rock-salt SnSb (space group Fm-3m), r2SCAN structure
functional: HSE06
remark: without dispersion, so weakly bound layers or chains may lie too far apart
Sharvin conductance per unit area through the (001) plane: 0.665 ×10¹⁵ S/m²
Sharvin conductance per unit area through the (110) plane: 0.765 ×10¹⁵ S/m²
Sharvin conductance per unit area through the (111) plane: 0.817 ×10¹⁵ S/m²

LiIr₃ (space group Imm2), r2SCAN structure, axes a < c < b
functional: PBEsol
Sharvin conductance per unit area through the (001) plane: 0.839 ×10¹⁵ S/m²
Sharvin conductance per unit area through the (100) plane: 1.17 ×10¹⁵ S/m²
Sharvin conductance per unit area through the (010) plane: 0.722 ×10¹⁵ S/m²
Sharvin conductance per unit area through the (110) plane: 1.15 ×10¹⁵ S/m²
Sharvin conductance per unit area through the (101) plane: 1.11 ×10¹⁵ S/m²
Sharvin conductance per unit area through the (011) plane: 0.847 ×10¹⁵ S/m²

CaAu₂ (space group Imma), r2SCAN structure, axes a < b < c
functional: PBEsol
Sharvin conductance per unit area through the (001) plane: 0.484 ×10¹⁵ S/m²
Sharvin conductance per unit area through the (100) plane: 0.532 ×10¹⁵ S/m²
Sharvin conductance per unit area through the (010) plane: 0.381 ×10¹⁵ S/m²
Sharvin conductance per unit area through the (110) plane: 0.526 ×10¹⁵ S/m²
Sharvin conductance per unit area through the (101) plane: 0.528 ×10¹⁵ S/m²
Sharvin conductance per unit area through the (011) plane: 0.436 ×10¹⁵ S/m²

Sr2Pd3P3 (space group Immm), r2SCAN structure, axes a < b < c
functional: r2SCAN
Sharvin conductance per unit area through the (111) plane: 0.326 ×10¹⁵ S/m²

theta-tantalum(III) nitride
functional: r2SCAN
remark: not checked against measurements
Sharvin conductance per unit area through the (0001) plane: 0.0231 ×10¹⁵ S/m²
Sharvin conductance per unit area through the (101̄0) plane: 0.0347 ×10¹⁵ S/m²
Sharvin conductance per unit area through the (112̄0) plane: 0.0347 ×10¹⁵ S/m²
Sharvin conductance per unit area through the (101̄1) plane: 0.0305 ×10¹⁵ S/m²
average Sharvin conductance per unit area over all plane orientations: 0.0313 ×10¹⁵ S/m²

B19 MoIr (space group Pmma)
functional: LAK
remark: not checked against measurements
Sharvin conductance per unit area through the (001) plane: 0.887 ×10¹⁵ S/m²
Sharvin conductance per unit area through the (100) plane: 1.09 ×10¹⁵ S/m²
Sharvin conductance per unit area through the (010) plane: 1.12 ×10¹⁵ S/m²
Sharvin conductance per unit area through the (110) plane: 1.15 ×10¹⁵ S/m²
Sharvin conductance per unit area through the (101) plane: 1.04 ×10¹⁵ S/m²
Sharvin conductance per unit area through the (011) plane: 1.09 ×10¹⁵ S/m²

Na₂HgPb (space group Cmcm), r2SCAN structure, axes c < b < a
functional: LAK
Sharvin conductance per unit area through the (001) plane: 0.107 ×10¹⁵ S/m²
Sharvin conductance per unit area through the (100) plane: 0.0495 ×10¹⁵ S/m²
Sharvin conductance per unit area through the (010) plane: 0.0744 ×10¹⁵ S/m²
Sharvin conductance per unit area through the (110) plane: 0.0714 ×10¹⁵ S/m²
Sharvin conductance per unit area through the (101) plane: 0.0969 ×10¹⁵ S/m²
Sharvin conductance per unit area through the (011) plane: 0.0956 ×10¹⁵ S/m²

Sr₇Au₃ (space group P6₃mc), r2SCAN structure
functional: LAK
Sharvin conductance per unit area through the (0001) plane: 0.197 ×10¹⁵ S/m²
Sharvin conductance per unit area through the (101̄0) plane: 0.182 ×10¹⁵ S/m²
Sharvin conductance per unit area through the (112̄0) plane: 0.183 ×10¹⁵ S/m²
Sharvin conductance per unit area through the (101̄1) plane: 0.192 ×10¹⁵ S/m²